compound, symmetry, case, functional, remark, result
La2Pd4Ga3Si, C222, "Cd substituting for Ga (4-fold site), 1 in 9", DFT (PBEsol), -, substitution energy E_sub 0.94 eV
CoScCs2Br6(10-10) surface, P-3m1, t_film = 6.6 Å, r2SCAN meta-GGA, -, E_vac − E_CBM 2.31 eV
CuAuBa2, R3m, -, SevenNet-0 (machine-learned potential), -, bulk elastic modulus 26 GPa
hexagonal FeBaO3, -, "Cl substituting for O (Cl_O) (site 2 of 2), substituted fraction x = 1/18", r2SCAN+rVV10, -, average DOS within approximately ±0.4 eV of the Fermi level 0.212 states/eV per atom; spin polarization near the Fermi level -91.22 %; total spin moment ms of the cell 19 μ_B; max. atomic spin moment ms 3.778 μ_B
NiCu2Sn4, C2/m, "(010) surface, 6.2 Å film", r2SCAN meta-GGA, -, surface formation energy 0.92 J m-2
TlPdY, P31m, "neutral Pd vacancy defect (Vac_Pd) (next to 3 Tl and 6 Y), calculated in a cell of 27 atoms", TM, -, average DOS within approximately ±0.4 eV of the Fermi level 0.645 states/eV per atom
Sn4MgTe5(11-20) surface, R-3m, t_film = 6.6 Å, r2SCAN meta-GGA, doubtful: the gap is so narrow that the bands may be crossed or inverted, calculated smallest valence-to-conduction band gap at the same k-point 0.135 eV
Zn2C2P3N, Cc, -, BLYP, -, calculated electronic band gap 1.11 eV
MgLiBN2, I-4m2, -, TASK, -, calculated largest gap near EF 4.714 eV; calculated E_LUMO − E_HOMO 4.714 eV
SnGeSSe(100) surface, Pmmn, t_film = 8.0 Å, r2SCAN meta-GGA, -, E_vac − E_CBM 3.84 eV
In5Cu2Sr(010) surface, C2/m, t_film = 7.8 Å, r2SCAN+SOC, -, work function 4.08 eV
ThCs2I6, -, "(111) slab, ≈14-Å-thick layer, indices in the ordered crystal's lattice basis", HSE06 hybrid DFT, -, calculated electronic band gap 4.02 eV
Sn3CuPd12, P4/mmm, -, DFT (PBEsol), -, average DOS within approximately ±0.4 eV of the Fermi level 0.709 states/eV per atom
Fe2GeSi, P4/mmm, "(110) surface, 7.9 Å film", DFT (PBEsol), -, average DOS within approximately ±0.2 eV of the Fermi level 0.872 states/eV per atom
chromium diphosphide(100) surface, C2/m, t_film = 3.5 Å, r2SCAN+rVV10, doubtful: it includes the strain energy of another functional's geometry, surface formation energy 1.61 J m-2
Nb2Li6PO6, P1, long dopant–dopant distance, HSE06 hybrid DFT, -, calculated E_LUMO − E_HOMO 1.151 eV
Zn4Cd2S3Se3, Pm, "Hg substituting for Zn (Hg_Zn) (site 1 of 4), substituted fraction x = 1/8", vdW-DF2, doubtful: it includes the strain energy of another functional's geometry, substitution energy E_sub 1.78 eV
SbSe2, -, "Bi substituting for Se (Bi_Se) (3-fold site) in a sheet, substituted fraction x = 1/48", DFT-LDA, doubtful, work function 5.09 eV
InAlCu4S6, Cm, -, DFT (PBEsol), -, formation energy per atom -0.54 eV/atom
silver gallium telluride(11-20) surface, R3m, t_film = 6.7 Å, r2SCAN meta-GGA, -, mean nearest-neighbour distance 2.601 Å; z_max − z_min of the slab's atomic positions 5.370 Å; shortest interatomic contact 2.502 Å
MoRu3Ni4, Cm, "neutral Ru vacancy (next to 3 Mo, 3 Ni and 6 Ru), 24-atom cell, from the pure elements", r2SCAN meta-GGA, -, E_f 1.58 eV
InCd2AgS4, Cm, "Bi substituting for S (Bi_S) (next to 1 Ag, 1 Cd and 2 In), substituted fraction x = 1/16", SCAN+rVV10, -, calculated E_LUMO − E_HOMO 0.000 eV
Sn3WS4Se4, Cm, "neutral S vacancy defect (Vac_S) (site 2 of 3), 24 atoms per supercell, pure elements as reference", r2SCAN meta-GGA, -, E_f 1.74 eV
GaOsCo3, Cm, -, PBEsol+SOC, -, average DOS within approximately ±0.4 eV of the Fermi level 1.234 states/eV per atom; max. atomic spin moment ms 0.284 μ_B; maximum magnitude of the site-projected orbital moment 0.018 μ_B; enthalpy of mixing ΔH_mix from the I4/m end members Os4Ga and Co4Ga 6.634 meV per atom